## HfMo₂N₃ (hafnium molybdenum nitride) [#12], -0.8% uniaxial strain along [010]
PET-OMat-S (machine-learned potential) results
energy relative to the unstrained cell: 0.768 meV/atom
uniaxial stress, positive in tension: -2.793 GPa

## K₄ZnP₂ (potassium zinc phosphide) [#166], +4.5% shear strain between [0001] and [1-100]
DFT-PBE results
energy relative to the unstrained cell: 1.157 meV/atom
shear stress: 0.240 GPa

## ordered Ge₀.₅Si₂.₅N₄ [#82], -2% uniaxial strain along [110]
DFT-PBEsol results
energy relative to the unstrained cell: 4.459 meV/atom
uniaxial stress, positive in tension: -7.066 GPa

## ordered Cd₀.₂₅Zn₀.₇₅O [#156], -0.75% biaxial strain in the (0001) plane
MACE-MPA-0 (machine-learned potential) results
energy relative to the unstrained cell: 0.786 meV/atom
mean in-plane stress, positive in tension: -1.266 GPa

## hexagonal La₂O₂S, +1.2% biaxial strain in the (11-20) plane
optB88-vdW results
energy relative to the unstrained cell: 2.809 meV/atom
mean in-plane stress, positive in tension: 1.952 GPa

## Fe [I4/mmm], -1% biaxial strain in the (001) plane
MEAM (force field) results
energy relative to the unstrained cell: 3.800 meV/atom
mean in-plane stress, positive in tension: -4.341 GPa

## TiVO4 [I-4m2], +1.2% biaxial strain in the (001) plane
PET-OMat-S (machine-learned potential) results
energy relative to the unstrained cell: 2.766 meV/atom
mean in-plane stress, positive in tension: 3.118 GPa

## D022-TiGa₃, +1.6% biaxial strain in the (100) plane
PET-OMat-S (machine-learned potential) results
energy relative to the unstrained cell: 3.651 meV/atom
mean in-plane stress, positive in tension: 2.354 GPa